DFT results

PBEsol gives K2YBiSeS3 (space group #6) a v_t (polycrystal) of 2.443 km s⁻¹ and a Debye temperature (elastic) of 270.4 K.